First-principles data

Calculations on the initial uptake of RuO4 after the inhibitor 2,2,6,6-tetramethyl-3,5-heptanedione (enol) (100 Pa; a full layer wherever it stays) on pristine Ru(0001) compared to a-SiO2 with a surface OH density of 4.1 per nm² (p_precursor = 10 Pa) with transition-state theory on rev-vdW-DF2//r²SCAN+rVV10 (no better than guessing on published processes) (remark: this method missed its lab check on sticking probabilities; first steps on ideal surfaces, not a film's selectivity; one patch of a glass that a learned potential made; the limits are for a further step that takes 1 s or no time; the slab has a lower form; this approach missed its lab check on selectivity; uptake on Ru(0001) is rough; uptake on SiO2 may be too low) yield a log10 uptake-rate ratio, Ru(0001) over SiO2, at 150 °C (lower bound) of 12.2, a log10 uptake-rate ratio, Ru(0001) over SiO2, at 250 °C (lower bound) of 10.6, a log10 uptake-rate ratio, Ru(0001) over SiO2, at 350 °C (lower bound) of 9.4, an upper bound on log10 of the uptake-rate ratio, Ru(0001) to SiO2, at 150 °C of 24.7, an upper bound on log10 of the uptake-rate ratio, Ru(0001) to SiO2, at 250 °C of 23.0 and an upper bound on log10 of the uptake-rate ratio, Ru(0001) to SiO2, at 350 °C of 21.7.